Compound, Symmetry, System, Functional, Remark, Result
La3TiPd12, P4/mmm, "Sr substituting for La (site 1 of 2), 1 in 6", GAM, -, density of states within about 0.4 eV of the Fermi energy 0.344 states/eV per atom
InMg2Nb, P4/mmm, -, DFT-r2SCAN, -, density of states within about 0.4 eV of the Fermi energy 0.361 states/eV per atom
BiPd9Sn2, P4/mmm, "Al atom occupying a Sn lattice site, 1 in 4", DFT-PBEsol, "doubtful: the average over energy may be far from the value at the Fermi level itself, and can even change the other way", density of states within about 0.4 eV of the Fermi energy 0.311 states/eV per atom
Hf2Ni2Ti, C2/m, "Pd atom occupying a Ni lattice site, 1 in 14", DFT-HSE06, "doubtful: the cells may differ in a second way, such as a distortion that only some of them made, so their differences needn't come from the stated change", density of states within about 0.4 eV of the Fermi energy 0.745 states/eV per atom
CdCu2O4, Fd-3m, -, DFT (LDA), -, density of states within about 0.4 eV of the Fermi energy 0.973 states/eV per atom
LaPt2SiZn, P4/nmm, "neutral C interstitial, 30-atom cell", DFT-HSE06, -, density of states within about 0.4 eV of the Fermi energy 0.442 states/eV per atom
Au4In5Sn3, I-42m, -, DFT-PBEsol, -, density of states within about 0.4 eV of the Fermi energy 0.333 states/eV per atom
MoNi4Pt, F-43m, "Co atom occupying a Ni lattice site, 1 in 16", SG4, -, density of states within about 0.4 eV of the Fermi energy 0.993 states/eV per atom
RuIr, Cm, "Au substituting for Ru (site 5 of 5), 1 in 15", MS0, -, density of states within about 0.4 eV of the Fermi energy 0.927 states/eV per atom
CS2SeY4, P2/m, "Br atom occupying a S lattice site (site 2 of 2), 1 in 8", DFT-PBEsol, -, density of states within about 0.4 eV of the Fermi energy 0.296 states/eV per atom
VPd3, Pm-3m, -, DFT-HSE06, "not the ground state; doubtful: the run may have ended in a false, metastable or unconverged electronic or spin state", density of states within about 0.4 eV of the Fermi energy 0.734 states/eV per atom; electron spin polarization in an energy window around EF 41.39 %; maximum spin magnetic moment on a single atom 2.047 Bohr magnetons
AuCa2CuP2, P-6m2, -, DFT-r2SCAN, -, density of states within about 0.4 eV of the Fermi energy 0.224 states/eV per atom
Ni, Fm-3m, "substitutional vanadium, 1 in 27", BEEF-vdW, doubtful, density of states within about 0.4 eV of the Fermi energy 1.481 states/eV per atom; electron spin polarization in an energy window around EF -57.07 %; total spin moment per cell 12.55 Bohr magnetons; maximum spin magnetic moment on a single atom 0.613 Bohr magnetons
TiCu3Te3Se, R3m, "P substituting for Te, 1 in 12", DFT (LDA), -, density of states within about 0.4 eV of the Fermi energy 0.637 states/eV per atom
Ge3SiC, C2/m, "B substituting for C, 1 in 6", DFT-r2SCAN, -, density of states within about 0.4 eV of the Fermi energy 0.117 states/eV per atom
Sn4GeSi7, P1, "Al substituting for Sn (site 2 of 4), 1 in 12", DFT-HSE06, -, density of states within about 0.4 eV of the Fermi energy 0.045 states/eV per atom
Ba2CuGa7, Cmm2, "Si atom occupying a Ga lattice site (site 1 of 5), 1 in 21", r²SCAN+SOC, doubtful, density of states within about 0.4 eV of the Fermi energy 0.317 states/eV per atom
GeNTa3, Cmcm, "neutral Ge-on-N antisite defect, 30-atom cell", HISS, -, density of states within about 0.4 eV of the Fermi energy 0.318 states/eV per atom
1T-HfTe2, P-3m1, "Mg atom occupying a Hf lattice site, 11.1% Mg", HSE12, -, density of states within about 0.4 eV of the Fermi energy 0.237 states/eV per atom
Nb3W3Mo, Cm, "Bi substituting for W (site 1 of 3), 1 in 12", DFT-r2SCAN, -, density of states within about 0.4 eV of the Fermi energy 0.647 states/eV per atom
AgAl, C2/m, "neutral O interstitial, 24-atom cell", HSEsol, -, density of states within about 0.4 eV of the Fermi energy 0.215 states/eV per atom
AlNi2P, P21/c, -, DFT-r2SCAN, -, density of states within about 0.4 eV of the Fermi energy 0.303 states/eV per atom
CrIr5, P4/mmm, "Ru substituting for Ir (site 2 of 3), 1 in 45", DFT-PBEsol, -, density of states within about 0.4 eV of the Fermi energy 0.927 states/eV per atom
Cu4Ga6La, P-6m2, -, HISS, -, density of states within about 0.4 eV of the Fermi energy 0.255 states/eV per atom
AuSb, Fm-3m, -, DFT-r2SCAN, -, density of states within about 0.4 eV of the Fermi energy 0.481 states/eV per atom
CoRuP2, P21/m, "neutral P-on-Co antisite, 32-atom cell", HSE03, -, density of states within about 0.4 eV of the Fermi energy 0.231 states/eV per atom
Si2Te2TiZr, P4mm, -, HISS, doubtful: it relaxed to a cell whose proportions differ from the given one's by over 8%, density of states within about 0.4 eV of the Fermi energy 0.197 states/eV per atom
Cr3Hf5N4Zn4, Cm, -, DFT-PBEsol, -, density of states within about 0.4 eV of the Fermi energy 0.589 states/eV per atom; electron spin polarization in an energy window around EF 10.62 %; maximum spin magnetic moment on a single atom 1.182 Bohr magnetons
PRhTa, P31m, "neutral C interstitial, 27-atom cell", DFT (LDA), "doubtful: the average over energy may be far from the value at the Fermi level itself, and can even change the other way", density of states within about 0.4 eV of the Fermi energy 0.451 states/eV per atom
Ag5CuSn2, Fmm2, "neutral Ag monovacancy (site 2 of 5), 32-atom cell", OFR2, -, density of states within about 0.4 eV of the Fermi energy 0.292 states/eV per atom
Cr4Ga, I4/m, -, DFT-HSE06, "doubtful: the average over energy may be far from the value at the Fermi level itself, and can even change the other way", density of states within about 0.4 eV of the Fermi energy 0.426 states/eV per atom
FeSiTa, Pnma, "Mo atom occupying a Ta lattice site, 1 in 8", DFT-PBEsol, -, density of states within about 0.4 eV of the Fermi energy 0.732 states/eV per atom